Computed values

Q: What does LAK on r2SCAN geometries give for an O atom (bonded to 1 In, 1 Ga and 2 Zn; 3.22 Å from the defect) at an O vacancy holding one H (charge +1; as H on metal; the missing O was bonded to 1 In, 1 Ga and 1 Zn; nearest metals Ga at 1.7 Å, Zn at 2.1 Å, In at 2.3 Å, Zn at 2.8 Å and Zn at 3.0 Å) in InGaZnO4 in the amorphous phase (remark: such values missed their lab check; a learned potential made the glass)?
A: The C_Q (e²qQ/h) of ¹⁷O is 1.74 MHz.